With LDA (VWN), we obtain for barium magnesium oxide (Ba$_3$MgO$_4$) in No. 65 an average electron effective mass of 0.57 m_0.
Calculations on IBrCl$_2$ in No. 2 with MACE-MPA-0+D3(BJ) (machine-learned potential) (remark: doubtful: it relaxed to a cell whose proportions differ from the given one's by over 8%) yield a formation energy from the elements of -0.53 eV per atom.
With HSE06, we obtain for copper(III) fluoride in No. 182 (-3% biaxial strain in the (10-10) plane) an atomic volume of 10.7 A^3/atom.
With HSE06, we obtain for delafossite CuInO2 in R-3m a calculated band gap of 1.70 eV.
Calculations on tin molybdenum telluride (SnMoTe$_4$) in No. 59 with rVV10 yield a lowest Γ-point phonon frequency excluding acoustic modes (imaginary reported as negative) of 23.53 1/cm.
Calculations on MgBe$_5$S$_2$Te$_4$ in No. 156 (-3% uniaxial strain along [0001]) with PBEsol (remark: without LO-TO splitting) yield a highest optical phonon frequency at Γ of 628 1/cm.
With r²SCAN, we obtain for Na2CdSnSe3S in P1 a m$_h$* (harmonic average over directions) of 0.619 m_0, a highest Gamma-point phonon wavenumber of the calculated cell of 334.0 1/cm and a ΔH$_{mix}$ relative to Na$_2$CdSnS$_4$ (I$\bar{4}$) and Na$_2$CdSnSe$_4$ (I$\bar{4}$) of 0.851 meV atom⁻¹.
Calculations on Rb2MgCdF6 in Fm-3m (+2.25% biaxial strain in the (001) plane) with PBEsol yield a lowest Γ-point phonon frequency excluding acoustic modes (imaginary reported as negative) of 60.93 1/cm, an average electronic part of the relative permittivity of 2.331, a n$_∞$ (orientational average) of 1.527 and a signed birefringence (n$_ε$ − n$_ω$) of -0.002.
With PBEsol, we obtain for lithium hexafluorotitanate in No. 162 a bulk modulus B$_0$ of 64 GPa.
Calculations on hafnium niobium vanadium carbide (Hf$_4$NbVC$_6$) in No. 12 with PET-OMat-S (machine-learned potential) yield a bulk modulus B$_0$ of 245 GPa.
With r²SCAN, we obtain for C40 CrSi2 in P6222 (at 5 GPa) a calculated band gap of 0.58 eV. In experiments on CrSi2 (P6222) at ambient pressure, the band gap is 0.36 eV (single crystal, indirect, optical).
Calculations on yttrium scandium indium nitride (Y$_2$ScInN$_4$) in No. 65 (-1.2% biaxial strain in the (001) plane) with PBEsol yield an atomic volume of 12.9 A^3/atom.